## YAg2GaS4 (P1), Zr on Y's site, site 1a at 0.38 0.59 0.97
r²SCAN with HSE06 band edges results
unpaired electrons (charge +1): 0.00
unpaired electrons (charge 0): 1